Calculated properties

CeCrS3 [Pnma], at 600 K by r²SCAN -> κ_lat (a axis) 1.4 W/(m K), lattice thermal conductivity along the b axis 3.8 W/(m K), c-axis lattice thermal conductivity 1.6 W/(m K)